At the r2SCAN+rVV10 level, Hf3O2S4 [Pnnm] shows a modulus of rigidity (G) of 54 GPa and a Young modulus of 136 GPa.
According to r2SCAN+rVV10, MgCd2GeTe2Se2 [P3m1] has a mass density of 5.48 g cm⁻³, an energy relative to the most stable decomposition products of 129 meV per atom and a cohesive energy of the solid of 2.94 eV atom⁻¹.